| Crystal | Case | Method | Remark | Result |
|---|---|---|---|---|
| amorphous oxide of In and Zn in the atomic ratio 1:2 | Zn atom (bonded to 4 O at 1.95 to 2.03 Å) (the lower in coupling of 2 such), quenched structure 3, no defects | HSE06 on r2SCAN geometries | such values missed their lab check; a learned potential made the glass | ⁶⁷Zn quadrupole coupling C_Q (eQV_zz/h) 15.1 MHz |
| amorphous Ga-Zn oxide (Ga:Zn = 1:2) | Zn atom (bonded to 4 O at 1.90 to 2.02 Å), defect-free, quenched sample 4 | HSE06 on r2SCAN geometries | such values missed their lab check; a learned potential made the glass | ⁶⁷Zn quadrupole coupling C_Q (eQV_zz/h) 28.6 MHz |
| amorphous 2:1:2 indium-gallium-zinc oxide | Zn atom (bonded to 5 O; 3.73 Å from the defect) at an O vacancy holding one H (charge +1; as H on metal; the missing O was bonded to 1 Ga and 3 Zn; nearest metals Zn at 2.0 Å, Zn at 2.2 Å, Ga at 2.3 Å, Zn at 2.7 Å and Zn at 3.3 Å) | r2SCAN | such values missed their lab check; a learned potential made the glass | ⁶⁷Zn quadrupole coupling C_Q (eQV_zz/h) 7.1 MHz; EFG asymmetry parameter η 0.54 |
| amorphous oxide of In and Zn in the atomic ratio 1:3 | Zn atom (bonded to 4 O; 2.97 Å from the defect) at an O vacancy (charge +2; the missing O was bonded to 2 In and 1 Zn; nearest metals In at 2.4 Å, In at 2.4 Å, Zn at 2.7 Å, Zn at 3.0 Å and Zn at 3.4 Å) | HSE06 on r2SCAN geometries | such values missed their lab check; a learned potential made the glass | ⁶⁷Zn quadrupole coupling C_Q (eQV_zz/h) 46.7 MHz |
| amorphous 1:2:1 indium-gallium-zinc oxide | Zn atom (bonded to 5 O; 2.81 Å from the defect) at interstitial H (charge -1; as a hydroxyl; nearest metals Ga at 2.3 Å, Ga at 2.3 Å, Zn at 2.8 Å, Zn at 3.0 Å and In at 3.0 Å) | HSE06 on r2SCAN geometries | such values missed their lab check; a learned potential made the glass; metals trap two of the electrons, and in HSE06 such forms are almost never as stable as charge +1; includes a lasting rearrangement of the glass | ⁶⁷Zn quadrupole coupling C_Q (eQV_zz/h) 23.5 MHz |
| amorphous oxide of Ga and Zn in the atomic ratio 5:1 | Zn atom (bonded to 5 O; 2.60 Å from the defect) at interstitial H (charge -1; as a hydroxyl; nearest metals Ga at 2.4 Å, Ga at 2.5 Å, Ga at 2.5 Å, Ga at 2.6 Å and Zn at 2.6 Å) | r2SCAN | such values missed their lab check; a learned potential made the glass; metals trap two of the electrons; includes a lasting rearrangement of the glass | ⁶⁷Zn quadrupole coupling C_Q (eQV_zz/h) 18.7 MHz; EFG asymmetry parameter η 0.40 |
| amorphous In-Ga-Zn oxide (In:Ga:Zn = 3:2:1) | Zn atom (bonded to 4 O and 1 H; to 4 O without the defect; 1.83 Å from the defect) at an O vacancy holding one H (charge -1; as H on metal; the missing O was bonded to 1 In, 1 Ga and 1 Zn; nearest metals Zn at 1.9 Å, Ga at 1.9 Å, In at 2.2 Å, Ga at 3.2 Å and In at 3.7 Å) | r2SCAN | such values missed their lab check; a learned potential made the glass; metals trap two of the electrons, and in HSE06 such forms are almost never as stable as charge +1 | ⁶⁷Zn quadrupole coupling C_Q (eQV_zz/h) -13.0 MHz; EFG asymmetry parameter η 0.72 |
| amorphous 1:3:6 indium-gallium-zinc oxide | Zn atom (bonded to 4 O; 3.53 Å from the defect) at an O vacancy (charge 0; the missing O was bonded to 1 Ga and 3 Zn; nearest metals Ga at 1.6 Å, Zn at 1.7 Å, Zn at 1.8 Å, Zn at 2.7 Å and Zn at 3.0 Å) | LAK on r2SCAN geometries | such values missed their lab check; a learned potential made the glass | ⁶⁷Zn quadrupole coupling C_Q (eQV_zz/h) 15.6 MHz |